Compound	Symmetry	Method	Calculated band gap [eV]
AlIn3BP5	#8	HSE06@PBE	1.2
cubic YSn3	-	WC	0.0